compound  system  theory  remark  log10 of the Eyring rate per bond in s⁻¹ (80 °C, 1 mol/L of preassociated etchant)  log10 of the Eyring rate per bond in s⁻¹ (160 °C, 1 mol/L of preassociated etchant)
aqueous cleavage of the Si-N bond of Si(OPO(OH)2)(OH)2-NHSiH3 (a cluster model of nitride in phosphoric acid) by H3PO4 with H3O⁺  3 further explicit waters, etchant at 1 mol/L, its parts already together, associative path  PBE0-D3(BJ)/SMD//B3LYP-D4  this method missed its lab check; the change with temperature is unreliable; ωB97M-V's Si-N barriers are far below those from measured etch rates  8.7  8.5